DFT results

crystal & system & theory & remark & log10(R_Ir(111)/R_HfO$_2$) for uptake at 250 °C & log10(R_Ir(111)/R_HfO$_2$) for uptake at 400 °C \\
\hline
bare Ir(111) as against amorphous HfO$_2$ with 6.7 × 10¹⁴ OH/cm² & initial uptake of MoO2Cl2 with no inhibitor, p$_{precursor}$ = 10 Pa & transition-state theory on r²SCAN+rVV10 (no better than guessing on published processes) & this method missed its lab check on sticking probabilities; first steps on ideal surfaces, not a film's selectivity; one patch of a glass that a learned potential made; this approach missed its lab check on selectivity; uptake on Ir(111) may be too high & 0.0 & 0.0 \\